First-principles data

AlMe3 adsorbed on α-cristobalite SiO2(101) with 4.9 NH2 per nm², coverage 0.61 per nm², intact by HSE06-D3//r2SCAN+rVV10 (remark: not checked against measurements; the surface is metastable, as it has a lower form) → adsorption energy relative to ½ Al2Me6 -1.05 eV
AlMe2Cl adsorbed on aminated monoclinic HfO2(001), with 3.8 bridging NH2 and 3.8 bridging OH per nm², undissociated, 0.95 molecules/nm² by rev-vdW-DF2//r2SCAN+rVV10 (remark: not checked against measurements; the surface is metastable, as it has a lower form) → adsorption energy referenced to ½ [Me2AlCl]2 -1.11 eV
AlCl3 on clean diamond(100) with an (2×1) reconstruction of unbuckled dimers, undissociated, 0.99 molecules/nm² by rev-vdW-DF2//r2SCAN+rVV10 (remark: the same calculation in r2SCAN+rVV10 missed its lab check; partly dissociated, with a bond stretched by over 18%) → adsorption energy with respect to 1/2 Al2Cl6(g) -1.51 eV
adsorbed BH3 on unpassivated Si(100) with a p(2×2) buckled-dimer reconstruction, undissociated, 0.85 molecules/nm² by ωB97M-V//r2SCAN+rVV10 (remark: the same calculation in r2SCAN+rVV10 missed its lab check; partly dissociated, with a bond stretched by over 18%) → adsorption energy with respect to 1/2 B2H6(g) -1.12 eV
unpassivated clean GaN(10-10) surface, reaction AlCH3(g) → AlCH3* (adsorption of a growth species), surface cell area 1.32 nm² by rev-vdW-DF2//r2SCAN+rVV10 (remark: not checked against measurements) → adsorbate binding energy Eb (negative if bound) -3.06 eV
adatom of carbon on the IrSi(011) surface terminated by silicon atoms, axes b < a < c, 1.3 C atoms/nm², most stable site by BEEF-vdW on rescaled rev-vdW-DF2 geometries (remark: the same calculation in rev-vdW-DF2 missed its lab check on pure metals) → reaction energy ΔE for CH4(g) + * → C* + 2 H2(g) (negative if exothermic) 2.81 eV
AlMe3 adsorbed on β-Si3N4(10-10) with 4.5 NH2 and 4.5 NH per nm², undissociated, 0.76 molecules/nm² by rev-vdW-DF2//r2SCAN+rVV10 (remark: not checked against measurements) → adsorption energy relative to ½ Al2Me6 -1.01 eV
clean Si(001)-(2×1) capped with a single atomic layer of As, reaction GaCl(g) → GaCl* (adsorption of a growth species), surface cell area 2.36 nm² by r2SCAN+rVV10 (remark: not checked against measurements) → adsorbate binding energy Eb (negative if bound) -0.73 eV
one Ar atom on free-standing monolayer h-BN with a ten-atom hole (two fused rings) whose 8 rim atoms each carry one H, the relaxed defect's two sides differ, and one is called the upper by RPBE-D3(0) on r2SCAN+rVV10 geometries (remark: r2SCAN+rVV10 missed its lab check on the few such cases measured) → adsorption energy (in its physisorption well on the upper side, negative if bound) -0.097 eV
AlCl3 adsorbed on a free monolayer of MoSe2, coverage 0.66 per nm², intact by HSE06-D3//r2SCAN+rVV10 (remark: not checked against measurements) → adsorption energy with respect to 1/2 Al2Cl6(g) -0.43 eV
AlMe2Cl adsorbed on AlN(0001), with NH2 on three in four of the top Al atoms and NH3 on the rest, undissociated, 1.00 molecules/nm² by r2SCAN+rVV10 (remark: not checked against measurements; the slab has an unscreened polarization field) → adsorption energy referenced to ½ [Me2AlCl]2 -0.69 eV
AlMe2Cl adsorbed on a free monolayer of WSe2, coverage 0.66 per nm², intact by HSE06-D3//r2SCAN+rVV10 (remark: not checked against measurements) → adsorption energy referenced to ½ [Me2AlCl]2 -0.19 eV
clean InP(001) with the (2×4) mixed-dimer reconstruction, reaction GaCl(g) → GaCl* (adsorption of a growth species), surface cell area 2.77 nm² by HSE06-D3(BJ)//r2SCAN+rVV10 (remark: not checked against measurements; a bond of the slab itself opens) → adsorbate binding energy Eb (negative if bound) -1.37 eV
AlCl3 adsorbed on fluorinated anatase TiO2(101), with 5.2 terminal F and 5.2 bridging F per nm², coverage 0.86 per nm², intact by r2SCAN+rVV10 (remark: not checked against measurements) → adsorption energy with respect to 1/2 Al2Cl6(g) -0.28 eV
one HF molecule on free-standing monolayer 1H-MoS2 with one Mo vacancy by RPBE-D3(0) on r2SCAN+rVV10 geometries (remark: r2SCAN+rVV10 missed its lab check on the few such cases measured) → Ead at the equilibrium physisorption distance (negative means bound) -0.260 eV
AlMe3 adsorbed on Ge(100)-(2×1), with one SH and one H on each dimer, and every SH on the same side of the row, undissociated, 0.78 molecules/nm² by rev-vdW-DF2//r2SCAN+rVV10 (remark: not checked against measurements; at best metastable, as a reacted form is lower in r2SCAN+rVV10) → adsorption energy relative to ½ Al2Me6 -0.25 eV
AlCl3 adsorbed on fluorinated wurtzite ZnO(10-10), with 11.9 F per nm², coverage 0.75 per nm², intact by RPBE-D3//r2SCAN+rVV10 (remark: not checked against measurements; the surface is metastable, as it has a lower form; at best metastable, as a reacted form is lower in r2SCAN+rVV10; a bond of the surface opens) → adsorption energy with respect to 1/2 Al2Cl6(g) -0.56 eV
C* on Ru(0001), 1.7 C atoms per nm², energetically preferred site by r2SCAN+rVV10 on rescaled rev-vdW-DF2 geometries (remark: the same calculation in rev-vdW-DF2 missed its lab check on pure metals) → reaction energy ΔE for CH4(g) + * → C* + 2 H2(g) (negative if exothermic) 1.23 eV
AlCl3 adsorbed on the amorphous Al2O3 surface carrying 7.2 OH per square nanometre, undissociated, 0.90 molecules/nm² by rev-vdW-DF2//r2SCAN+rVV10 (remark: not checked against measurements; one small patch, and a learned potential made the glass; the surface is metastable, as it has a lower form; a bond of the surface opens) → adsorption energy with respect to 1/2 Al2Cl6(g) -1.78 eV
atomic Cl on the stepped Mo(321) surface, 1.8 Cl atoms/nm², most stable site by RPBE on rescaled rev-vdW-DF2 geometries (remark: the same calculation in rev-vdW-DF2 missed its lab check on pure metals) → adsorption energy (Cl taken from gaseous HCl minus ½ H2, negative if exothermic) -2.03 eV
AlCl3 on clean Re(0001), undissociated, 0.95 molecules/nm² by r2SCAN+rVV10 (remark: this method missed its lab check) → adsorption energy with respect to 1/2 Al2Cl6(g) -1.91 eV
one H2 molecule on free-standing monolayer h-BN with a ten-atom hole (two fused rings) whose 8 rim atoms each carry one H, the relaxed defect's two sides differ, and one is called the upper by rev-vdW-DF2 on r2SCAN+rVV10 geometries (remark: r2SCAN+rVV10 missed its lab check on the few such cases measured) → adsorption energy (in its physisorption well on the upper side, negative if bound) -0.069 eV
Cl* on Ir(100), 1.7 Cl atoms per nm², energetically preferred site by rev-vdW-DF2 (remark: this method missed its lab check on pure metals; the real surface reconstructs, unlike this one) → adsorption energy (Cl taken from gaseous HCl minus ½ H2, negative if exothermic) -1.26 eV
atomic Si on the ferromagnetic Co(0001) surface, 2.1 Si atoms per nm², energetically preferred site by BEEF-vdW on rescaled rev-vdW-DF2 geometries (remark: the same calculation in rev-vdW-DF2 missed its lab check on pure metals) → adsorption energy (Si taken from solid Si, negative if exothermic) -0.15 eV
clean GaAs(111)A-2×2, reaction As2(g) → As2* (adsorption of a growth species), 1.66 nm² cell by RPBE//r2SCAN+rVV10 (remark: not checked against measurements; includes a rearrangement of the surface) → adsorbate binding energy Eb (negative if bound) -0.31 eV
AlMe2Cl adsorbed on fluorinated monoclinic ZrO2(-111), with 18.0 F per nm², coverage 0.75 per nm², intact by ωB97M-V//r2SCAN+rVV10 (remark: not checked against measurements; the surface is metastable, as it has a lower form; at best metastable, as a reacted form is lower in r2SCAN+rVV10; a bond of the surface opens) → adsorption energy referenced to ½ [Me2AlCl]2 -0.80 eV
O* on Cu(100), 1.7 O atoms per nm², energetically preferred site by RPBE on rescaled rev-vdW-DF2 geometries (remark: the same calculation in rev-vdW-DF2 missed its lab check on pure metals) → binding energy of O on the surface with respect to gaseous H2O − H2 (negative when exothermic) 0.67 eV
Si* on Rh(111), 1.8 Si atoms per nm², energetically preferred site by r2SCAN+rVV10 on rescaled rev-vdW-DF2 geometries (remark: the same calculation in rev-vdW-DF2 missed its lab check on pure metals; the slab may have a lower magnetic state) → adsorption energy (Si taken from solid Si, negative if exothermic) -1.32 eV
one Ar atom on free-standing pristine monolayer 1H-MoS2 by rev-vdW-DF2 on r2SCAN+rVV10 geometries (remark: r2SCAN+rVV10 missed its lab check on the few such cases measured) → Ead at the equilibrium physisorption distance (negative means bound) -0.090 eV
AlMe2Cl adsorbed on 4H-SiC(0001), with one H on each top Si atom, undissociated, 1.02 molecules/nm² by r2SCAN+rVV10 (remark: not checked against measurements) → adsorption energy referenced to ½ [Me2AlCl]2 0.34 eV
Al(CH3)3 on a clean Pt(111) slab, undissociated, 0.94 molecules/nm² by rev-vdW-DF2 (remark: the same calculation in r2SCAN+rVV10 missed its lab check; at best metastable, as a reacted form is lower in r2SCAN+rVV10) → adsorption energy relative to ½ Al2Me6 -0.05 eV
AlCl3 over fluorinated c-In2O3(111) (bixbyite, 10.1 F per nm²), undissociated, 0.56 molecules/nm² by HSE06-D3//r2SCAN+rVV10 (remark: not checked against measurements; one of several forms of this termination; a bond of the surface opens) → adsorption energy with respect to 1/2 Al2Cl6(g) -2.17 eV